VASP (PBE-D3) gives Cd(bipyridine)[Pt(CN)4] a binding of SO2 of 64.3 kJ/mol, a binding of N2O of 29.6 kJ/mol, a density of 1.33 g/cm³ and a largest sphere that passes of 4.3 Å.